beta-Ga2O3 (C2/m, No. 12), Ga–In defect pair (Ga_i–In_Ga) / PBE0 / binding energy of the complex for In_Ga^0 + Ga_i^3+ ⇌ (In_Ga-Ga_i)^3+ (energy released on pairing) 0.17 eV / binding energy of the complex for In_Ga^0 + Ga_i^+ ⇌ (In_Ga-Ga_i)^+ (energy released on pairing) 0.23 eV